Calculated properties

Task: estimate the rev-vdW-DF2 result for the band of the antisymmetric Ru-C stretch of CH bonded to two C and Ru (one mode per cell) at the reacting site after the step O-H* + Ru(EtCp)(dmpd) → O-Ru(EtCp)* + Hdmpd (dmpd = 2,4-dimethylpentadienyl) on α-cristobalite SiO2(101) slab bearing 4.9 single silanols (≡Si-OH) per square nanometer of surface (simulation cell of 1.6 nm²) (remark: the product may have lower forms).
Answer: mean bond distance of the stretching bonds 2.104 Å

Task: estimate the rev-vdW-DF2 result for the band of the Si-N stretch of NH2 bonded to Si (one mode per cell) at the reacting site after the step N-H* + SiMe2(NMe2)2 → N-SiMe(NMe2)2* + CH4 on (0001) surface of β-Si3N4 bearing 6.0 NH2 and 6.0 NH per square nanometer (simulation cell of 1.5 nm²) (remark: the product may have lower forms).
Answer: mean bond distance of the stretching bonds 1.736 Å